Computed values

When interstitial Ca in CaHfS3 in Pnma (in the growth that favours it most) is calculated with r2SCAN with HSE06 band edges (remark: further charges may be stable), the formation energy at the VBM for charge state +2 is -0.83 eV, the formation energy at the VBM for charge state +1 is 1.49 eV and the formation energy at the VBM for charge state 0 is 3.82 eV.
We ran r2SCAN with HSE06 band edges on a substitutional Cl impurity at the O site in monoclinic BaWTeO₅F₂ in P2₁/c (Wyckoff position 4e (0.27, 0.74, 0.77), at the chemical potential limit most favorable to the defect) and found that its formation energy at the VBM for charge state +1 is -1.17 eV, its formation energy at the VBM for charge state 0 is 1.80 eV and its formation energy at the VBM for charge state -1 is 6.23 eV.
When a missing Ba atom in monoclinic BaY₄Si₅O₁₇ in P2₁/m (at the chemical potential limit most favorable to the defect) is calculated with r2SCAN with HSE06 band edges, the formation energy at the VBM for charge state +2 is 2.35 eV, the formation energy at the VBM for charge state +1 is 3.36 eV, the formation energy at the VBM for charge state 0 is 4.59 eV, the formation energy at the VBM for charge state -1 is 4.91 eV and the formation energy at the VBM for charge state -2 is 6.96 eV.
We ran r2SCAN with HSE06 band edges on a substitutional Li impurity at the Mg site in monoclinic CaMg(AsO₄)F in C2/c (at the chemical potential limit most favorable to the defect) and found that its formation energy at the VBM for charge state 0 is 1.86 eV and its formation energy at the VBM for charge state -1 is 3.69 eV.